DFT results

beta-Ga2O3 (C2/m), Be on Ga's site next to S on O's site, charge 0, spin 1/2, on the Ga site with 4 O at a mean 1.84 Å and the O site with 3 Ga at a mean 1.91 Å, about Cs symmetry, nucleus: S with 1 Be at 2.17 Å and 2 Ga at 2.32 Å, part of the defect and with the most spin by DD-PBE0 on HSE06 geometries (remark: this charge is never the stable one; the isotropic part lacks core polarization) -> ³³S Fermi contact hyperfine coupling 18.7 MHz, dipolar part T of the ³³S hyperfine tensor (A∥ = A_iso + 2T) 75.9 MHz
monoclinic HfO2, S–Ti defect pair (S_O–Ti_Hf), charge -2, spin 1, on the O site with 3 Hf at a mean 2.08 Å, about C1 symmetry, nucleus: S with 1 Ti at 2.33 Å and 3 Hf at 2.36 to 3.07 Å, part of the defect, 2.33 Å from the atom with the most spin by PBEsol on HSE06 geometries (remark: the isotropic part lacks core polarization) -> ³³S Fermi contact hyperfine coupling -5.03 MHz, dipolar part T of the ³³S hyperfine tensor (A∥ = A_iso + 2T) 0.40 MHz
c-BN, C–S defect pair (C_B–S_N), charge +1, spin 1/2, about C3v symmetry, nucleus: S with 3 B at 1.77 Å and 1 C at 1.99 Å, part of the defect, 1.99 Å from the atom with the most spin by r2SCAN on HSE06 geometries (remark: the isotropic part lacks core polarization) -> ³³S Fermi contact hyperfine coupling 154 MHz, dipolar part T of the ³³S hyperfine tensor (A∥ = A_iso + 2T) 15.3 MHz
α-quartz SiO2, S–vacancy defect pair (S_O–v_O), charge -1, spin 1/2, about C1 symmetry, nucleus: S with 2 Si at 2.07 to 2.15 Å, part of the defect, 2.15 Å from the atom with the most spin by PBEsol on HSE06 geometries (remark: a lower, rearranged state exists; the isotropic part lacks core polarization) -> ³³S Fermi contact hyperfine coupling -3.00 MHz, dipolar part T of the ³³S hyperfine tensor (A∥ = A_iso + 2T) 1.10 MHz